DFT results

According to RPBE-D3//r2SCAN+rVV10, Mo(C6H6)2 adsorbed on the α-cristobalite SiO2 (101) surface with 2.4 OSiMe3 nm⁻² and 2.4 OH nm⁻² (coverage 0.61 per nm², intact) (remark: not checked against measurements; one of several forms of this termination) has an adsorption energy (negative if bound) of -0.55 eV.